First-principles data

Crystal; Space group; Case; Functional; Remark; Result
tetragonal Zr3RuFe2 intermetallic; P4/mmm; (101) surface plane, d_slab = 12.0 Å; HSE06; doubtful; work function 3.72 eV
monoclinic AgTl3Te2 (silver thallium telluride); P21/c; (010) surface plane, d_slab = 11.1 Å; sX-LDA; doubtful: differences from other cells or methods may come from unequal k-meshes, smearings or other settings; computed band gap 1.02 eV
tetragonal Ni2AgAl3 intermetallic; P4/mmm; neutral nickel antisite on the silver site (Ni_Ag), 24-atom cell, μ_i = μ_i(pure element); MACE-MPA-0 (machine-learned potential); -; defect formation energy -0.53 eV
L12 TaCo3; Pm-3m; chromium substituting for tantalum (Cr_Ta), substituted fraction x = 1/8; MACE-MPA-0 (machine-learned potential); -; substitution energy 1.41 eV
orthorhombic La2Pd3AgGe4 (lanthanum palladium silver germanide); C222; gallium substituting for germanium (Ga_Ge) (site 1 of 3), substituted fraction x = 1/12; rev-vdW-DF2; -; density of states within about 0.4 eV of the Fermi level 0.481 states/eV per atom
Y4ScGa3C4O4; Pm; -; SevenNet-0 (machine-learned potential); -; "transverse speed of sound in a polycrystal 3.438 km/s; elastic Debye temperature 470.2 K"
tetragonal AgCu3 intermetallic; P4/mmm; (110) surface plane, d_slab = 9.5 Å; r2SCAN; -; density of states within about 0.2 eV of the Fermi level 0.294 states/eV per atom
orthorhombic ScTiNi intermetallic; Pnma; (001) surface plane, d_slab = 11.0 Å; vdW-DF2; -; work function 3.40 eV
tetragonal Ir2CuZn5 intermetallic; I4/mmm; indium substituting for zinc (In_Zn) (next to 2 Cu, 4 Ir and 6 Zn), substituted fraction x = 1/20; LDA; -; density of states within about 0.4 eV of the Fermi level 0.373 states/eV per atom
orthorhombic Ba2WO5 (barium tungsten oxide); Pnma; rubidium substituting for barium (Rb_Ba) (site 1 of 2), substituted fraction x = 1/8; PBEsol; -; "net spin moment of the cell 1 μB; largest spin moment on one atom 0.152 μB"
tetragonal RaSr2F6 (radium strontium fluoride); I4/mmm; (100) surface plane, d_slab = 6.3 Å; HLE16; -; electron affinity 1.24 eV
rhombohedral TiZn6 intermetallic; R-3m; neutral vacancy on the zinc sublattice (V_Zn) (next to 1 Ti and 10 Zn), in the zinc-rich limit, using a cell of 28 atoms; r2SCAN; -; defect formation energy 1.03 eV
chalcopyrite CdSnAs2; I-42d; Cu substituting for Cd, 1 in 8; PET-OMAD-S+D3(BJ) (machine-learned potential); -; substitution energy 0.59 eV
SrAgVTe3; P21/m; (010) surface, 4.2 Å film; r2SCAN; -; largest spin moment on one atom 2.084 μB
tetragonal Pt5PdCu4 intermetallic; P4/mmm; -; EAM (force field); -; "elastic constant C44 83.58 GPa; Poisson's ratio (Hill average) 0.377; longitudinal speed of sound in a polycrystal 4.089 km/s; transverse speed of sound in a polycrystal 1.817 km/s; elastic Debye temperature 258.3 K"
orthorhombic TaWMo2Ge4Si4; Imm2; -; LDA; doubtful: it includes the strain energy of another functional's geometry; energy of mixing from WMoGe2Si2 and TaMoGe2Si2 in the Amm2 structure 0.802 meV/atom